First-principles data

La3Ni4 (Cmcm) / r2SCAN, intrinsic part, bands filled at 300 K / σSH (r2SCAN): 97 ħ/e S/cm / collinear spin Hall conductivity from r2SCAN with spins parallel to the spin current: 42 ħ/e S/cm